First-principles data

Q: What does r2SCAN give for Zn7Mn (space group Fm-3m)?
A: The heat of formation is 0.0 eV per atom.

Task: estimate the r2SCAN+rVV10 result for Sn2Rb2Te3 (space group C2/c).
Answer: heat of formation -0.7 eV per atom